With harmonic transition-state theory on r²SCAN+rVV10//rev-vdW-DF2, we obtain for the bond scission of adsorbed MoHO2Cl that gives MoO2Cl* and H* on molybdenum (110) (remark: the same calculation in rev-vdW-DF2 missed its lab check on barriers; the barrier may be too low, as DFT didn't follow the whole path) a 200 °C forward rate constant, log10(k/s⁻¹) of 8.4, a 300 °C forward rate constant, log10(k/s⁻¹) of 9.2, a 400 °C forward rate constant, log10(k/s⁻¹) of 9.7 and a log10 of the reverse reaction rate per site in s⁻¹ at unit coverages and 300 °C of 7.1.